{"formula": "cubic LaAlO3", "sg": "Pm-3m", "case": "+3% biaxial strain in the (111) plane", "xc": "DFT (PBE)", "lattice constant a [Å]": 3.880, "density [g/cm³]": 6.089, "mean distance to the nearest neighbour [Å]": 2.093, "shortest distance from O to its first shell of neighbours [Å]": 1.940, "longest distance from O to its first shell of neighbours [Å]": 1.940, "strain normal to the (111) plane [%]": -1.331, "expt.": "unstrained LaAlO3 (ideal cubic perovskite, Pm-3m): a = 3.818 Å; unstrained LaAlO3 (rhombohedral perovskite, R-3c): density = 6.51 g/cm³"}
{"formula": "GaAlP₂", "sg": "P-4m2", "case": "(001) plane strained biaxially by -1%", "xc": "DFT (PBE)", "lattice constant a [Å]": 3.856, "lattice constant c [Å]": 5.550, "density [g/cm³]": 3.192, "mean distance to the nearest neighbour [Å]": 2.374, "shortest distance from P to its first shell of neighbours [Å]": 2.372, "longest distance from P to its first shell of neighbours [Å]": 2.379}
{"formula": "W4MoN5", "sg": "P-6m2", "case": "-0.5% uniaxial strain along [0001]", "xc": "r2SCAN meta-GGA", "lattice constant a [Å]": 2.863, "lattice constant c [Å]": 14.39, "density [g/cm³]": 14.65, "mean distance to the nearest neighbour [Å]": 2.178, "shortest distance from W to its first shell of neighbours [Å]": 2.149, "longest distance from W to its first shell of neighbours [Å]": 2.199}
{"formula": "AuCoAs", "sg": "P-62m", "case": "pressure: 2.5 GPa", "xc": "DFT (PBEsol)", "lattice constant a [Å]": 7.236, "lattice constant c [Å]": 2.915, "density [g/cm³]": 12.47, "mean distance to the nearest neighbour [Å]": 2.516, "longest distance from Co to its first shell of neighbours [Å]": 2.915, "change in volume [%]": -1.785}
{"formula": "SbBiN2O", "sg": "Cc", "xc": "DFT (PBEsol)", "lattice constant a [Å]": 10.77, "lattice constant b [Å]": 5.784, "lattice constant c [Å]": 5.839, "density [g/cm³]": 7.826, "mean distance to the nearest neighbour [Å]": 2.111, "β of the conventional cell [°]": 119.0}
{"formula": "Sc₃InN₄", "sg": "R-3m", "case": "pressure: 20 GPa", "xc": "DFT (PBEsol)", "lattice constant a [Å]": 3.123, "lattice constant c [Å]": 30.21, "density [g/cm³]": 5.968, "mean distance to the nearest neighbour [Å]": 2.186, "shortest distance from Sc to its first shell of neighbours [Å]": 2.166, "longest distance from Sc to its first shell of neighbours [Å]": 2.196}
{"formula": "ScKO₂", "sg": "P6₃/mmc", "case": "pressure: 1.5 GPa", "xc": "r2SCAN meta-GGA", "lattice constant a [Å]": 3.228, "lattice constant c [Å]": 13.77, "density [g/cm³]": 3.101, "mean distance to the nearest neighbour [Å]": 2.204, "mean distance from the Sc site to its 6 nearest neighbours [Å]": 2.144, "expt.": "ScKO2 (α-NaFeO2 type, R-3m) at ambient pressure: density = 3.46 g/cm³ (powder)"}
{"formula": "CoAu₂Ag", "sg": "C2/m", "case": "uniaxial strain ∥ [100]: +1.6%", "xc": "DFT (PBEsol)", "lattice constant a [Å]": 9.274, "lattice constant b [Å]": 2.766, "lattice constant c [Å]": 4.946, "density [g/cm³]": 14.99, "mean distance to the nearest neighbour [Å]": 2.700, "shortest distance from Co to its first shell of neighbours [Å]": 2.679}